Calculated properties

crystal	space group	system	functional	remark	result
Sr2Ag4ZnSn3	P-4m2	neutral silver vacancy (site 2 of 3), 30 atoms per supercell	r2SCAN meta-GGA	-	density of states within about 0.4 eV of the Fermi level 0.454 states/eV per atom
Ca2Cu3ZnGa4	P-4m2	-	BEEF-vdW	-	density of states within about 0.4 eV of the Fermi level 0.407 states/eV per atom
(0001)-oriented La2Y3 surface	R-3m	14.5 Å slab	r²SCAN+SOC	-	work function 3.4 eV
(11-20)-oriented In3Ga2As2Sb3 surface	R3m	8.8 Å slab	HISS	-	calculated band gap 1.5 eV
Cd5Hg2Se7	P1	neutral mercury vacancy (site 1 of 2), 28 atoms per supercell	AM05	-	calculated widest gap near the Fermi level 0.433 eV; calculated gap between filled and empty levels 0.000 eV
Ca4Zn3Sn	R-3m	Au substituting for Zn (8-fold site), 1 in 12	BLYP	-	density of states within about 0.4 eV of the Fermi level 0.602 states/eV per atom
La2HfZrPt2	Ibam	-	GGA-PBEsol	-	elastic Debye temperature 170.6 K
TaS2 (tantalum disulphide)	R-3m	-	r²SCAN-L	-	density of states within about 0.4 eV of the Fermi level 0.476 states/eV per atom
RuRhAl12	Amm2	neutral Rh interstitial, 28-atom cell, from the pure elements	HSE06 hybrid DFT	doubtful: it includes the strain energy of another functional's geometry	formation energy -1.4 eV
InN	F-43m	Re substituting for In, 1 in 16	r2SCAN meta-GGA	doubtful: the moment doesn't fit the electron count, so bands are partly filled on this k-mesh	net spin moment of the cell 1.407 μB; largest spin moment on one atom 0.770 μB
MgAl2O4 (magnesium aluminium oxide)	I4_1/amd	bromine atom occupying an oxygen lattice site, 1 of 16 replaced	MACE-MPA-0 (machine-learned potential)	-	substitution energy 6.9 eV
(100)-oriented Hf2CuIn surface	I4/mmm	8.8 Å slab	HSE06 hybrid DFT	-	density of states within about 0.2 eV of the Fermi level 0.612 states/eV per atom
NiCuTe	F-43m	(110) surface, 6.1 Å film	MACE-MPA-0 (machine-learned potential)	-	surface energy 0.6 J/m2
Li2TiF6 (lithium hexafluorotitanate)	P-31m	oxygen atom occupying a fluorine lattice site, with 5.56% oxygen	GGA-PBEsol	-	net spin moment of the cell 1 μB; largest spin moment on one atom 0.789 μB
(100)-oriented SrHfPt surface	P4/nmm	4.7 Å slab	r2SCAN meta-GGA	-	work function 2.4 eV
Ti2CuAl3	P63/mmc	-	r2SCAN meta-GGA	-	lattice constant a 5.154 Å; lattice constant c 7.874 Å; density 4.404 g/cm³; mean distance to the nearest neighbour 2.595 Å; shortest distance between two atoms 2.482 Å